According to r2SCAN, AlCr2C MAX phase (#194) has a magnetic moment of 0.00 μB per atom.
At the r2SCAN level, tetragonal Hf3P (#86) shows a magnetic moment of 0.00 μB per atom.
At the r²SCAN+rVV10 level, orthorhombic Sn3FeMn2 (#65) shows a magnetic moment of 0.00 μB per atom.
At the HSE06 level, orthorhombic Ga2Ca2O2Se3 (#60) shows a magnetic moment of 0.00 μB per atom.
According to r2SCAN, hexagonal MoWC2 (#187) has a magnetic moment of 0.00 μB per atom.
At the HSEsol level, monoclinic AuCa16Si7O32 (#8) (remark: the magnetic order is undecided) shows a magnetic moment of 0.05 μB per atom.
According to r²SCANh, orthorhombic PdCuAsSe2 (#36) has a magnetic moment of 0.00 μB per atom.
According to r2SCAN, hexagonal Ga2CuAgO4 (#187) has a magnetic moment of 0.00 μB per atom.